Computed values

Q: What does r2SCAN give for the N–B complex (N_{i}–B_{Ga}) in GaN (gallium mononitride) (charge +1, Cs symmetry, local vibrational mode: the 2nd highest of 8)?
A: The Δω_harm (¹¹B→¹⁰B at defect B) is 22.4 1/cm.

Task: estimate the r2SCAN result for Si-site vanadium complexed with Si-site Mg in 4H-carborundum (4H polytype, charge 0, Cs symmetry, local vibrational mode: the 3rd highest of 3, mostly of atoms other than the defect's Mg, in a phonon gap) (remark: its lab check passed, but had no case like this; a nearby empty level may soften the modes too much).
Answer: harmonic isotopic frequency shift on replacing ²⁴Mg with ²⁶Mg at the defect's Mg site -0.7 1/cm